DFT results

According to r2SCAN+rVV10 and r2SCAN, Se2Si (P2_1/c) has a m* (hole polaron) of 1.7 m_0.

At the r²SCAN level, Dy3NS3 (Pnma) shows a m* (hole polaron) of 1.9 m_0.

According to r²SCAN, Ag2CdGeS4 (Pna2_1) has a m* (hole polaron) of 1.7 m_0.

According to r²SCAN, Na2Se3Zr (C2/m) has a m* (hole polaron) of 1.0 m_0.

According to r2SCAN+rVV10 and r2SCAN, KSbP2Se6 (P21) has a m* (hole polaron) of 3.2 m_0.

According to r²SCAN, O6PtSrTe (P312) has a m* (hole polaron) of 17 m_0.

At the r²SCAN level, AgLa3Se7Si (P6_3) shows a m* (hole polaron) of 1.5 m_0.

At the r2SCAN+rVV10 and r2SCAN level, Al2Te3 (Cc) shows a m* (hole polaron) of 0.68 m_0.

According to r²SCAN, CaHfO3 (Imma) has a m* (hole polaron) of 3.0 m_0.

According to r2SCAN+rVV10 and r2SCAN, Mg4Se5Zn (R3m) has a m* (hole polaron) of 2.1 m_0.

At the r²SCAN level, BaO6TaV (P3) shows a m* (hole polaron) of 6.9 m_0.

According to r²SCAN, N3NbSr2 (C2/c) has a m* (hole polaron) of 4.4 m_0.